First-principles data

Q: What does PET-MAD-S 1.6+D3(BJ) (machine-learned potential) give for Al4Se3SCl4 (P3m1)?
A: The K$_0$ is 27 GPa.

Q: What does HSEsol give for strontium magnesium oxide (SrMgO$_2$) (P3$_1$21)?
A: The K$_0$ is 99 GPa.

Q: What does PET-OMat-S (machine-learned potential) give for Sc$_4$AlAs$_3$Se$_3$ (Pmm2)?
A: The K$_0$ is 30 GPa.

Q: What does DFT (PBEsol) give for V2MoFe (Pmma)?
A: The K$_0$ is 240 GPa.